Simulation summary

amorphous Ga-Zn oxide (Ga:Zn = 1:5), Zn atom (bonded to 3 O; to 4 O without the defect; 3.14 Å from the defect) at an O vacancy holding one H (charge -1; as H on metal; the missing O was bonded to 1 Ga and 2 Zn; nearest metals Ga at 1.5 Å, Zn at 1.5 Å, Zn at 1.9 Å, Zn at 3.1 Å and Zn at 3.2 Å) by r²SCAN (remark: such values missed their lab check; a learned potential made the glass; it may ionize in a larger cell; metals trap two of the electrons, and in HSE06 such forms are almost never as stable as charge +1) -> quadrupole coupling C_Q of ⁶⁷Zn 47.1 MHz, field-gradient asymmetry η 0.51
amorphous In-Ga-Zn oxide (In:Ga:Zn = 2:1:2), In atom (bonded to 5 O; 3.56 Å from the defect) at an O vacancy holding one H (charge -1; as H on metal; the missing O was bonded to 1 Ga and 3 Zn; nearest metals Zn at 1.7 Å, Ga at 2.1 Å, Zn at 2.5 Å, Zn at 2.8 Å and In at 2.8 Å) by HSE06 on r²SCAN geometries (remark: such values missed their lab check, which had only other elements; a learned potential made the glass; it may ionize in a larger cell; metals trap two of the electrons, and in HSE06 such forms are almost never as stable as charge +1; the sign means little, as η is near 1) -> quadrupole coupling C_Q of ¹¹⁵In -98 MHz
beta-Si3N4 (P63/m), Si on N's site next to Si on N's site, charge -1, spin 1/2, on the N site with 3 Si at a mean 1.73 Å and the N site with 3 Si at a mean 1.73 Å, about C1 symmetry, nucleus: Si with 4 Si at 2.17 to 2.25 Å, part of the defect, 2.17 Å from the atom with the most spin by r²SCAN on HSE06 geometries (remark: this charge is never the stable one; the isotropic part lacks core polarization) -> isotropic ²⁹Si hyperfine coupling a -7.69 MHz, axial ²⁹Si hyperfine coupling b (A∥ = a + 2b) -2.12 MHz
amorphous In-Ga-Zn oxide (In:Ga:Zn = 3:1:2), Ga atom (with a share of the trapped electrons; neighbours O at 1.87, 1.97 and 2.01 Å; nearest metal Zn at 2.47 Å; 4.79 Å from the defect) at interstitial H (charge -1; as a hydroxyl; nearest metals Ga at 2.3 Å, Zn at 2.6 Å, In at 2.7 Å, Ga at 2.8 Å and In at 2.8 Å) by HSE06 ΔSCF on r²SCAN geometries (remark: not checked against measurements; a learned potential made the glass; it may ionize in a larger cell; metals trap two of the electrons, and in HSE06 such forms are almost never as stable as charge +1; without the cell's charged background, about 0.2 eV higher per unit of positive charge) -> core-level Ga 2p binding-energy shift (relative to its element's mean in the defect-free film) -1.17 eV
adsorbate-free Rh(111), C atom (bonded to H and 2 C, and to Rh of the surface; one of 4 alike) of intact adsorbed CpH, adsorbed at an areal density of 1.01/nm² by r²SCAN ΔSCF on r²SCAN+rVV10 geometries (remark: its lab check passed, but had no case like this) -> core-level C 1s binding energy (from the Fermi level, calibrated to one measured line) 283.70 eV
(0001)-oriented wurtzite-phase ZnO, surface-hydroxylated to 5.6 bridging OH groups/nm², C atom (bonded to 3 H and C; one of 2 alike) of intact adsorbed ZnEt2, adsorbed at an areal density of 0.92/nm² by PBEsol ΔSCF on r²SCAN+rVV10 geometries (remark: not checked against measurements; the slab has an unscreened polarization field; at best metastable, as a reacted form is lower; a bond of the surface opens) -> core-level C 1s binding-energy shift (relative to C bonded to 3 H and C in gaseous ZnEt2) -2.17 eV
Al3Sc (Pm-3m), interstitial N next to a vacancy of Al by r²SCAN -> relaxation volume (216-site supercell) 3.8 Å³, distance from the defect atom to the nearest Al atom 1.92 Å, distance from the N defect atom to the center of the vacant site 2.21 Å, Bader charge of the N defect atom -2.47 e
low-cristobalite SiO2(101) with 4.9 single silanol groups per square nanometre, reaction O-Cr(C5H5)* + H2O → O-Cr(OH)* + CpH (co-reactant's ligand exchange; following O-H* + CrCp2 → O-Cr(C5H5)* + CpH; the grafted Cr is bonded to one O and one OH of the surface), A = 1.63 nm² per surface cell by r²SCAN+rVV10 (remark: this method missed its lab check on barriers; a lower path may exist) -> activation barrier (from the adsorbed state) 0.98 eV, transition-state energy (relative to the separated reactants) 0.10 eV, reverse barrier (from the adsorbed products) 0.70 eV, overall barrier (largest rise from any state to a later one, desorption included) 1.61 eV
adlayer of HfCp on Si-terminated HfSi(210) (axes b < c < a), in-plane cell area 2.14 nm² by r²SCAN+rVV10//rev-vdW-DF2 (remark: not checked against measurements; lies above a mixture of thinner and denser layers in rev-vdW-DF2) -> mean formation energy per adsorbate (1.4 per nm², against Hf(s), CH4(g) and H2(g)) 4.83 eV, mean formation energy per adsorbate (1.9 per nm², against Hf(s), CH4(g) and H2(g)) 4.90 eV, mean formation energy per adsorbate (2.3 per nm², against Hf(s), CH4(g) and H2(g)) 4.91 eV, mean formation energy per adsorbate (2.8 per nm², against Hf(s), CH4(g) and H2(g)) 4.87 eV
4H-SiC (P63mc), Mg_Si-F_C associate, 4H polytype, charge +1, on the Si site with 4 C at 1.88 to 1.89 Å and the C site with 4 Si at 1.88 to 1.90 Å, atom: Mg with 3 C at 2.05 to 2.07 Å and 1 F at 2.06 Å, part of the defect by PBEsol ΔSCF on r²SCAN geometries (remark: such values missed their lab check, which had only other elements; the frozen core may make Mg's shifts 10 to 20% too large) -> core-level Mg 2p binding-energy shift (relative to Mg on Si's site at charge -2) 2.11 eV
gas-phase ligand exchange Rh(hfac)(CO)2 + SiH2Cl2 → RhCl(CO)2 + SiH2ClOC(CF3)(CHC(CF3)(O)), hfac: hexafluoroacetylacetonate by ωB97X-D3(BJ) -> reaction entropy at 298 K and 1 bar 35.7 J/(mol K), zero-point contribution to the reaction enthalpy -1.1 kJ/mol
WO3 (P21/c), point defect As_O, Wyckoff position 4e, coordinated by 2 W at 1.91 Å on average by r²SCAN -> Bader charge of the As atom (defect charge +7) 2.85 e